Computed values

* α-quartz SiO$_{2}$(0001) with 9.7 Q2 silanols (OH groups) per nm², etch step (*O)SiF3 + HF(g) + iPrOH(g) → *OH + CH3(CH(CH3)(OH))(g) + SiF4(g) (HF breaking the last Si-O back bond, with iPrOH as the proton's relay; once the site has reacted with 1 HF), 1.44 nm² cell: HSE06-D3(BJ)//r2SCAN+rVV10 (remark: not checked against measurements) E$_{coads}$ of both molecules before reaction (negative if bound) -1.39 eV, net reaction energy including product desorption, relative to the separated reactants -0.24 eV, energy of the adsorbed products relative to the separated reactants, before desorption -0.68 eV, E$_{des}$,total (both gaseous products) 0.44 eV
* β-Si$_{3}$N$_{4}$(0001) (NH$_{2}$: 6.0 nm⁻², NH: 6.0 nm⁻²), etch step (*N)2(*NH)ZrF + HF(g) + H2O(g) → (*N)2ZrF2···*NH2 + H2O(g) (HF adding across the Zr-N back bond (to *NH), with H2O as the proton's relay; Zr in place of the reacting Si atom; the site also has a dative bond to *NH), 1.50 nm² cell: rev-vdW-DF2//r2SCAN+rVV10 (remark: not checked against measurements; a proton is already shared or passed in the adsorbed state) E$_{coads}$ (both molecules before reaction, negative when bound) -1.40 eV